Ba3GeSi2O9 in C2/c by HSE06 => calculated minimum vertical gap between the valence and conduction bands 5.93 eV
Ca2Pt3Ga in No. 166 by r²SCAN => net magnetic moment μ 0.0 μB/atom